First-principles data

## PtNiGe2 [Pmc21]
GGA-PBEsol results
volume: 14.6 Å3/atom